diamond cubic silicon, Si vacancy paired with Al on a lattice site (v_Si–Al_Si), at the energy minimum of the migration path | DFT (r2SCAN) (remark: this method missed its lab check) | Ω_rel at q = 0 -19.9 Å³
the gas-phase dissociative electron attachment e⁻ + SiMe3F → SiMe2F⁻ + CH3 | CCSD(T)//ωB97X-D3(BJ) (remark: not checked against measurements) | thermochemical threshold E_th(0 K) 2.87 eV
Rh-substituting W at the [001] symmetric tilt Σ5 (310) grain boundary in CsCl-type RhAl, solute coverage of one atom per 0.84 nm² | DFT (PBEsol) (remark: not checked against measurements) | change in Griffith work of interfacial separation per solute atom (Rice-Wang, negative if embrittling), solute kept at the site where cleavage finds it 1.58 eV
reaction Rh(acac)(cod)* → Rh(CH3C(O)CHC(CH2)O)(cod)* + H* on Rh(111) precovered with 3.8 NH per nm², 1.57 nm² cell, acac: acetylacetonate, cod: 1,5-cyclooctadiene | harmonic transition-state theory on rev-vdW-DF2 (remark: this method missed its lab check on clean surfaces' barriers; the barrier may be too high, as the path starts above the reactants' lowest state; any barrier to entering the layer is left out; may be too fast, as any rise to the separated fragments isn't counted) | common logarithm of the reaction probability per surface collision from the gas phase at 300 °C, layer blocking not included 0.0